compound; symmetry; system; functional; remark; result
ZnGa2Te2S2; P1; electrons in the conduction band; r2SCAN + spin-orbit coupling; -; "absolute Seebeck coefficient S(T = 300 K) at doping level N = 1e+18 cm⁻³ -394 μV K⁻¹; absolute Seebeck coefficient S(T = 300 K) at doping level N = 1e+19 cm⁻³ -213 μV K⁻¹; absolute Seebeck coefficient S(T = 300 K) at doping level N = 1e+20 cm⁻³ -98 μV K⁻¹; absolute Seebeck coefficient S(T = 300 K) at doping level N = 1e+21 cm⁻³ -41 μV K⁻¹"
hambergite (Be2(BO3)(OH)); -; hole carriers; r2SCAN + spin-orbit coupling; -; "absolute Seebeck coefficient S(T = 300 K) at doping level N = 1e+18 cm⁻³ 644 μV K⁻¹; absolute Seebeck coefficient S(T = 300 K) at doping level N = 1e+19 cm⁻³ 446 μV K⁻¹; absolute Seebeck coefficient S(T = 300 K) at doping level N = 1e+20 cm⁻³ 252 μV K⁻¹; absolute Seebeck coefficient S(T = 300 K) at doping level N = 1e+21 cm⁻³ 77 μV K⁻¹"
germanium selenide; R-3m; hole carriers; HSE06 + spin-orbit coupling; -; "absolute Seebeck coefficient S(T = 300 K) at doping level N = 1e+18 cm⁻³ 96 μV K⁻¹; absolute Seebeck coefficient S(T = 300 K) at doping level N = 1e+19 cm⁻³ 253 μV K⁻¹; absolute Seebeck coefficient S(T = 300 K) at doping level N = 1e+20 cm⁻³ 78 μV K⁻¹"
LiYF4; I41/a; holes; r2SCAN + spin-orbit coupling; The holes are so heavy that they may hop rather than move in bands, which the calculation assumes; "absolute Seebeck coefficient S(T = 300 K) at doping level N = 1e+18 cm⁻³ 867 μV K⁻¹; absolute Seebeck coefficient S(T = 300 K) at doping level N = 1e+19 cm⁻³ 669 μV K⁻¹; absolute Seebeck coefficient S(T = 300 K) at doping level N = 1e+20 cm⁻³ 470 μV K⁻¹; absolute Seebeck coefficient S(T = 300 K) at doping level N = 1e+21 cm⁻³ 273 μV K⁻¹"